First-principles data

Q: What does r2SCAN+rVV10 give for Ta₂Nb₂CrN₅ (I4mm) (remark: not the ground state)?
A: The density of states within about 0.2 eV of the Fermi level is 0.376 states/eV per atom, the spin polarisation near the Fermi level is 6.92 % and the largest spin moment on one atom is 2.639 μB.

Task: estimate the r²SCAN result for a (010)-oriented Sc₃Mn₂PdGe₃ surface (Amm2) (film 5.6 angstroms in thickness) (remark: not the ground state).
Answer: density of states within about 0.2 eV of the Fermi level 0.608 states/eV per atom, spin polarisation near the Fermi level 36.76 % and largest spin moment on one atom 4.106 μB

Task: estimate the HSE06 result for a (112̄0)-oriented SrYPt₂P₂ surface (P3̄m1) (film 4.1 angstroms in thickness).
Answer: density of states within about 0.2 eV of the Fermi level 0.254 states/eV per atom

Task: estimate the HSE06 result for Sc₂CrC₂ (C2/m).
Answer: density of states within about 0.2 eV of the Fermi level 0.447 states/eV per atom

Task: estimate the PBEsol result for a (010)-oriented Pt₃Ni₂Al surface (Cmmm) (film 11.6 angstroms in thickness).
Answer: density of states within about 0.2 eV of the Fermi level 1.255 states/eV per atom, spin polarisation near the Fermi level -49.06 % and largest spin moment on one atom 0.678 μB

Q: What does HSE06 give for a (001)-oriented film of Ba₃Au₂Ge₄ (film thickness ~9 Å, plane indexed on the ordered lattice, Sr replacing the outermost Ba atoms)?
A: The density of states within about 0.2 eV of the Fermi level is 0.564 states/eV per atom.

Q: What does vdW-DF2 give for a (112̄0)-oriented film of SrIrNiZn (≈8 Å thick, Ir → Ru substitution at the outermost Ir sites)?
A: The density of states within about 0.2 eV of the Fermi level is 0.892 states/eV per atom, the spin polarisation near the Fermi level is -19.27 % and the largest spin moment on one atom is 0.399 μB.

Q: What does HSEsol give for a (101)-oriented film of NbRh (≈11 Å thick, Nb → Zr substitution at the outermost Nb sites)?
A: The density of states within about 0.2 eV of the Fermi level is 0.626 states/eV per atom.

Task: estimate the r2SCAN+SOC result for a (100)-oriented TaW₄Mo₄ surface (I4/mmm) (film 4.7 angstroms in thickness).
Answer: density of states within about 0.2 eV of the Fermi level 1.699 states/eV per atom

Q: What does HSE12s give for a (010)-oriented film of Ni₅Si (≈11 Å thick, Ni → Pt substitution at the outermost Ni sites)?
A: The density of states within about 0.2 eV of the Fermi level is 0.217 states/eV per atom, the spin polarisation near the Fermi level is 7.50 % and the largest spin moment on one atom is 1.026 μB.

Task: estimate the r²SCAN result for a (110)-oriented LuCrO₄ surface (I4₁/amd) (film 9.9 angstroms in thickness).
Answer: density of states within about 0.2 eV of the Fermi level 0.409 states/eV per atom, spin polarisation near the Fermi level 100 % and largest spin moment on one atom 1.256 μB

Q: What does PBEsol give for a (010)-oriented ScTi₂N₃ surface (Immm) (film 8.6 angstroms in thickness)?
A: The density of states within about 0.2 eV of the Fermi level is 0.328 states/eV per atom.

Task: estimate the BEEF-vdW result for a (100)-oriented PtSnTe surface (Pca2₁) (film 9.7 angstroms in thickness).
Answer: density of states within about 0.2 eV of the Fermi level 0.377 states/eV per atom

Q: What does PBEsol give for HfTaNb (P3m1)?
A: The density of states within about 0.2 eV of the Fermi level is 1.295 states/eV per atom, the mean Fermi velocity is 3.073 10⁵ m/s, the shear modulus (Hill average) is 47.57 GPa, the Young's modulus (Hill average) is 129.7 GPa, the elastic constant C11 is 224.9 GPa and the elastic constant C12 is 149.9 GPa.

Task: estimate the PBEsol result for a (100)-oriented LaIrRhSb₂ surface (P4/nmm) (film 6.8 angstroms in thickness).
Answer: density of states within about 0.2 eV of the Fermi level 0.818 states/eV per atom

Q: What does r2SCAN+rVV10 give for a (001)-oriented FeCo₃Ge surface (Cmcm) (film 5.9 angstroms in thickness)?
A: The density of states within about 0.2 eV of the Fermi level is 0.606 states/eV per atom, the spin polarisation near the Fermi level is -41.35 % and the largest spin moment on one atom is 3.180 μB.